Computed values

r2SCAN meta-GGA run on KLuO2 (space group R-3m) finished: lattice constant a = 3.372 Å, c lattice constant = 18.54 Å
HISS run on HfAlC2 (space group P4/mmm), (1 1 0) surface, slab thickness = 6.8 Å finished: work function = 4.80 eV
DFT (PBEsol) run on ZrWMoS6, neutral S vacancy (next to 2 Mo and 1 W) in a sheet, 27-atom simulation cell, with respect to the elemental phases finished: defect formation enthalpy ΔH_f = 2.98 eV
r2SCAN meta-GGA run on CsTlIn2I4 (space group P2/m), neutral In vacancy (site 1 of 2), cell size N_atoms = 32 finished: calculated largest gap near E_F = 2.373 eV, calculated ε(lowest unoccupied) − ε(highest occupied) = 0.000 eV
HSE06@PBE run on ordered CdSe0.5Te0.5 (space group Pmn21), (1 0 0) surface, slab thickness = 8.9 Å finished: electron affinity = 3.91 eV
DFT (PBEsol) run on ThPt2 (space group I4/mmm), (100) surface, 8.3 Å film finished: work function = 4.00 eV
DFT (PBEsol) run on Mo3P (space group I-42m) finished: DOS within ~0.4 eV of E_F = 0.690 states/eV per atom
r²SCANh run on Ga3AlN2P2 (space group Amm2), B substituting for Al, 1 in 4 finished: calculated largest gap near E_F = 0.316 eV, calculated ε(lowest unoccupied) − ε(highest occupied) = 0.316 eV
MACE-MPA-0 (machine-learned potential) run on Ta2NbMoCo2 (space group Fmm2) finished: volume per atom = 15.2 Å^3/atom
DFT (PBEsol) run on Rb4In4PoTe3 (space group Cm) finished: volume per atom = 39.0 Å^3/atom
DFT (PBEsol) run on IrF4 (space group Fdd2), (0 1 0) surface, slab thickness = 11.9 Å finished: net spin moment = 0.36 μ_B/atom
DFT (PBEsol) run on ordered Zr0.8Ti0.2Zn (space group P4/mmm), (1 1 0) surface, slab thickness = 6.9 Å finished: calculated band gap = 0.00 eV
SevenNet-0 (machine-learned potential) run on Cu4In3Sn (space group Pmm2), neutral Sn vacancy, 32-atom simulation cell, with respect to the elemental phases finished: defect formation enthalpy ΔH_f = 0.96 eV
rev-vdW-DF2 run on Ti2Co2Pd (space group P4/mbm), (101) surface, 9.3 Å film (remark: doubtful: it includes the strain energy of another functional's geometry) finished: γ_surf = 2.38 J m-2
MS-PBEl run on MgCdZn2Se4 (space group Pmm2), neutral Se interstitial, 32-atom cell, from the pure elements (remark: doubtful: it includes the strain energy of another functional's geometry) finished: defect formation enthalpy ΔH_f = 1.58 eV
HSE06 hybrid DFT run on Sr2MgBi2 (space group Cmc21), (1 0 0) surface, slab thickness = 9.7 Å finished: mean NN distance = 3.052 Å, extent of the slab's atomic coordinates along the surface normal = 7.831 Å, shortest interatomic distance = 2.849 Å
DFT (PBEsol) run on Sc4Ir2Pt (space group R-3m), (10-11) surface, slab thickness = 11.5 Å finished: DOS within ~0.2 eV of E_F = 0.733 states/eV per atom
r²SCAN+SOC run on Sc6PdSi2 (space group P-62m), (10-10) surface, slab thickness = 6.3 Å finished: calculated band gap = 0.00 eV
SOGGA run on ZrPtPd2 (space group Cmcm) (remark: doubtful: it includes the strain energy of another functional's geometry) finished: formation energy per atom = -0.91 eV/atom
r2SCAN meta-GGA run on V2WFe4Ga (space group Pmmm) (remark: doubtful) finished: volume per atom = 13.0 Å^3/atom
r2SCAN meta-GGA run on MgZnSSe (space group R3m) finished: lattice constant a = 4.008 Å, c lattice constant = 19.59 Å, mass density = 3.670 g/cm³, mean NN distance = 2.394 Å, shortest interatomic distance = 2.338 Å
r2SCAN meta-GGA run on Al3N2P (space group Cm) finished: lattice constant a = 12.46 Å, unit-cell parameter b = 3.339 Å, c lattice constant = 7.971 Å
PET-MAD-S 1.6 (machine-learned potential) run on Sc8GeAs5 (space group I-4), Y replacing Sc (site 2 of 2), 1 in every 16 substituted finished: energy of substitution = -0.01 eV
r²SCAN+D3(BJ) run on YAM (Y4Al2O9), neutral O vacancy (site 4 of 9), 60-atom simulation cell, with respect to the elemental phases finished: defect formation enthalpy ΔH_f = 6.66 eV
r²SCAN+D3(BJ) run on ordered WS1.5Se0.5 (space group Pc), two-dimensional crystal, 2 ML (remark: doubtful) finished: ionization energy = 4.91 eV
DFT (PBEsol) run on MgPd2As (space group Pnma) finished: Debye temperature Θ_D from the average sound velocity = 288.7 K
DFT (PBEsol) run on FeCoHfSi2 (space group I-4m2), Ga replacing Co, 1 in every 5 substituted finished: DOS within ~0.4 eV of E_F = 0.621 states/eV per atom
r2SCAN meta-GGA run on SrCa3Zn (space group Cm), (010) surface, 8.2 Å film finished: γ_surf = 0.56 J m-2
r²SCAN+D3(BJ) run on Pt2SeS2Te (space group P1) finished: lattice constant a = 3.735 Å, unit-cell parameter b = 6.267 Å, c lattice constant = 6.253 Å, mass density = 9.054 g/cm³, mean NN distance = 2.480 Å, avg. distance from Se to its 3 NNs = 2.488 Å
HSE06 hybrid DFT run on λ-MnO2, (0 0 1) surface, slab thickness = 6.0 Å (remark: not the ground state) finished: net spin moment = 1.00 μ_B/atom
r2SCAN meta-GGA run on LaTiO3 (space group R-3c) finished: DOS within ~0.4 eV of E_F = 0.481 states/eV per atom
HLE17 run on HfSnS4 (space group C2/c), two-dimensional crystal, number of layers: 1 finished: electron effective mass = 0.56 m0